{"compound": "Ba2 Bi1 Ca1 Na3 Sb2", "space_group": "Amm2", "method": "PET-OMAD-S+D3(BJ) (machine-learned potential)", "modulus of rigidity (Hill average) [GPa]": 22.10, "isotropic Young's modulus in the Voigt–Reuss–Hill (VRH) scheme [GPa]": 53.95, "largest normal-mode wavenumber at the simulation cell's Brillouin-zone center [1/cm]": 206.2, "formation energy referenced to the P6̄2m phases of Na₃Ba₃Sb₂Bi and Na₃Ca₃Sb₂Bi [meV per atom]": 2.155, "Poisson's ratio (Voigt–Reuss–Hill average)": 0.221, "polycrystalline longitudinal sound velocity [km/s]": 3.490}
{"compound": "NaAuC2", "space_group": "P4/mmm", "method": "PET-OMat-S (machine-learned potential)", "modulus of rigidity (Hill average) [GPa]": 24.55, "isotropic Young's modulus in the Voigt–Reuss–Hill (VRH) scheme [GPa]": 63.19, "Poisson's ratio (Voigt–Reuss–Hill average)": 0.287}
{"compound": "Al1 Au4 Y5", "space_group": "P4/mmm", "method": "PET-OMat-S (machine-learned potential)", "modulus of rigidity (Hill average) [GPa]": 27.40, "isotropic Young's modulus in the Voigt–Reuss–Hill (VRH) scheme [GPa]": 73.43, "C11 [GPa]": 104.6, "C12 [GPa]": 63.46, "C13 [GPa]": 63.96, "C33 [GPa]": 96.39}
{"compound": "NaTaBr6", "space_group": "C2/m", "method": "PET-OMat-S+D3(BJ) (machine-learned potential)", "modulus of rigidity (Hill average) [GPa]": 5.70, "isotropic Young's modulus in the Voigt–Reuss–Hill (VRH) scheme [GPa]": 14.74, "Poisson's ratio (Voigt–Reuss–Hill average)": 0.293}
{"compound": "Co4 Hf1 Si4 V3", "space_group": "Pm", "method": "SevenNet-0 (machine-learned potential)", "modulus of rigidity (Hill average) [GPa]": 54.65, "isotropic Young's modulus in the Voigt–Reuss–Hill (VRH) scheme [GPa]": 150.2, "largest normal-mode wavenumber at the simulation cell's Brillouin-zone center [1/cm]": 418.8, "formation energy referenced to the Pnma phases of HfCoSi and VCoSi [meV per atom]": 3.401, "Poisson's ratio (Voigt–Reuss–Hill average)": 0.374, "polycrystalline longitudinal sound velocity [km/s]": 6.060}
{"compound": "Ga10 La2 Pd1", "space_group": "I4/mmm", "method": "PET-OMat-S (machine-learned potential)", "modulus of rigidity (Hill average) [GPa]": 23.38, "isotropic Young's modulus in the Voigt–Reuss–Hill (VRH) scheme [GPa]": 62.75, "C11 [GPa]": 90.45, "C12 [GPa]": 54.46, "C13 [GPa]": 51.77, "C33 [GPa]": 100.2}
{"compound": "As1 O8 P1 Sc2", "space_group": "Amm2", "method": "r2SCAN", "modulus of rigidity (Hill average) [GPa]": 56.91, "isotropic Young's modulus in the Voigt–Reuss–Hill (VRH) scheme [GPa]": 141.9, "formation energy referenced to the Cmcm phases of ScPO₄ and ScAsO₄ [meV per atom]": 7.275, "Poisson's ratio (Voigt–Reuss–Hill average)": 0.247, "polycrystalline longitudinal sound velocity [km/s]": 6.815, "isotropic aggregate V_S [km/s]": 3.951}
{"compound": "Co2 Si1 Zn1", "space_group": "Cmmm", "method": "SevenNet-0 (machine-learned potential)", "modulus of rigidity (Hill average) [GPa]": 65.39, "isotropic Young's modulus in the Voigt–Reuss–Hill (VRH) scheme [GPa]": 179.2, "C11 [GPa]": 310.6, "C12 [GPa]": 212.5, "C13 [GPa]": 210.4, "C33 [GPa]": 231.7}
{"compound": "rubidium calcium hydride (RbCaH₃)", "space_group": "Pm3̄m", "method": "PET-OMat-S+D3(BJ) (machine-learned potential)", "modulus of rigidity (Hill average) [GPa]": 20.54, "isotropic Young's modulus in the Voigt–Reuss–Hill (VRH) scheme [GPa]": 48.59, "C11 [GPa]": 56.64, "C12 [GPa]": 9.97, "C44 [GPa]": 18.86, "Poisson's ratio (Voigt–Reuss–Hill average)": 0.183}
{"compound": "Pd4 Si4 Sr1", "space_group": "I4/m", "method": "PET-OMat-S (machine-learned potential)", "modulus of rigidity (Hill average) [GPa]": 23.23, "isotropic Young's modulus in the Voigt–Reuss–Hill (VRH) scheme [GPa]": 64.88, "C11 [GPa]": 131.2, "C12 [GPa]": 104.2, "C13 [GPa]": 59.05, "C33 [GPa]": 241.1}
{"compound": "ZnCuO2", "space_group": "P4/mmm", "method": "SevenNet-l3i5 (machine-learned potential)", "modulus of rigidity (Hill average) [GPa]": 53.25, "isotropic Young's modulus in the Voigt–Reuss–Hill (VRH) scheme [GPa]": 144.5, "formation energy referenced to the Fm3̄m phases of ZnO and CuO [meV per atom]": 1.002, "Poisson's ratio (Voigt–Reuss–Hill average)": 0.357, "polycrystalline longitudinal sound velocity [km/s]": 5.930, "isotropic aggregate V_S [km/s]": 2.798}
{"compound": "Ca1 F4 Mg1", "space_group": "I4₁md", "method": "PBE0", "modulus of rigidity (Hill average) [GPa]": 28.43, "isotropic Young's modulus in the Voigt–Reuss–Hill (VRH) scheme [GPa]": 76.03, "formation energy referenced to the P42/mnm phases of MgF₂ and CaF₂ [meV per atom]": 36.38, "Poisson's ratio (Voigt–Reuss–Hill average)": 0.337, "polycrystalline longitudinal sound velocity [km/s]": 6.326, "isotropic aggregate V_S [km/s]": 3.135}